* HfSnSe4, 2D sheet: PET-MAD-S 1.6 (machine-learned potential) lowest Γ-point phonon frequency excluding acoustic modes (imaginary reported as negative) 48.74 cm^-1
* ordered Sn0.3Ge0.6Si0.1 (space group R3m), -0.5% biaxial strain in the (0001) plane: PBEsol density of states within about 0.2 eV of the Fermi energy 0.053 states/eV per atom, ΔE vs. the undeformed cell 0.660 meV per atom, mean biaxial stress (tension positive) -0.685 GPa
* CuPdNiZn (space group F-43m): PET-OMat-S (machine-learned potential) bulk modulus 152 GPa
* Nb6Fe7 μ phase, +2% biaxial strain in the (0001) plane: PBE lattice strain Δd/d_0 of the (0001) planes -1.608 %
* α-NaAlO2 (space group R-3m), +1.2% biaxial strain in the (0001) plane: PBE (remark: without LO-TO splitting) highest phonon wavenumber at q = 0 (without LO–TO splitting) 636 cm^-1
* Ni5Ge3 (space group Cmmm): PBEsol calculated band gap 0.00 eV
* TmSc (space group P-6m2): MACE-MPA-0 (machine-learned potential) C44 29.89 GPa, Poisson's ratio (Voigt–Reuss–Hill average) 0.238, v_L (polycrystal) 3.534 km s⁻¹, polycrystalline shear wave velocity 2.071 km s⁻¹, Debye temperature from elastic constants 227.0 K
* WSeTe (space group P63mc), +2% uniaxial strain along [11-20], other dimensions held: LDA calculated band gap 0.65 eV
* MnZr2MoB8 (space group Pmmm): PBEsol density of states within about 0.4 eV of the Fermi energy 0.331 states/eV per atom, spin polarization P close to the Fermi level 17.11 %, max. atomic spin moment m_s 2.724 Bohr magnetons
* Ge3N2P2 (space group Pm), +2% biaxial strain in the (001) plane: r2SCAN density of states within about 0.4 eV of the Fermi energy 0.134 states/eV per atom
* AlB5N6 (space group R32), -2% biaxial strain in the (0001) plane: PBE+D3(BJ) a-axis lattice constant 4.436 angstrom, length of lattice vector c 19.35 angstrom, density 2.494 g/cm^3, average distance from each atom to its closest neighbor 1.457 angstrom, distance from aluminum to the closest atom in its first coordination shell 1.696 angstrom, longest Al–neighbour distance in the first coordination sphere 1.696 angstrom
* SnCd3S4 (space group Cmmm): SevenNet-l3i5 (machine-learned potential) (remark: without LO-TO splitting) highest phonon wavenumber at q = 0 (without LO–TO splitting) 253 cm^-1
* TiSiC2 (space group R3m): PBEsol lowest Γ-point phonon frequency excluding acoustic modes (imaginary reported as negative) 164.7 cm^-1, direction-averaged optical dielectric constant 13.29, long-wavelength refractive index n_∞ averaged over polarisation directions 3.645
* ZrCl4 (space group P2/c), at 2 GPa: PBE+D3(BJ) m_e* 2.25 m₀
* KSrNbPO6 (space group F-43m): r2SCAN density of states within about 0.2 eV of the Fermi energy 0.413 states/eV per atom
* SrAl2Si2 (space group P-3m1), at 6 GPa: PBE cell volume per atom 21.0 A^3/atom